triclinic C15H17N3OS (P-1, no. 2) by r2SCAN+rVV10 -> mean electron effective mass 5.60 electron masses
rhombohedral NpPdNa2O6 (R-3, no. 148) by r²SCAN -> mean electron effective mass 5.20 electron masses
tetragonal CdCsP (P4/nmm, no. 129) by r2SCAN+rVV10 -> mean electron effective mass 0.29 electron masses
NaLiTeCl6 (P-31c) by r2SCAN+rVV10 -> mean electron effective mass 6.50 electron masses
Ba3PbZr2O9 (P-3m1) by r²SCAN -> mean electron effective mass 0.75 electron masses
rhombohedral BiLi2IO6 (R-3, no. 148) by r²SCAN -> mean electron effective mass 0.77 electron masses
monoclinic TiIn2F6 (C2/m, no. 12) by r2SCAN+U+rVV10 -> mean electron effective mass 3.40 electron masses
orthorhombic PaK3Se4 (Cmmm, no. 65) by r2SCAN+rVV10 -> mean electron effective mass 9.00 electron masses
orthorhombic EuBrCl (Pnma, no. 62) by r2SCAN+rVV10 -> mean electron effective mass 0.62 electron masses
rhombohedral ScTl2KCl6 (R-3, no. 148) by r2SCAN+rVV10 -> mean electron effective mass 4.30 electron masses
trigonal TiCdTeO6 (P-31c, no. 163) by r²SCAN -> mean electron effective mass 0.91 electron masses
monoclinic AlAuS2 (Cc, no. 9) by r²SCAN -> mean electron effective mass 0.39 electron masses
KYGeS3 (P21/m) by r2SCAN+rVV10 -> mean electron effective mass 0.51 electron masses
tetragonal BeOsSi (I4mm, no. 107) by r²SCAN -> mean electron effective mass 0.54 electron masses
SrLaCoFeO6 (Cm) by r2SCAN+U -> mean electron effective mass 0.70 electron masses
orthorhombic perovskite CoCaO3 by HSE06 -> mean electron effective mass 0.69 electron masses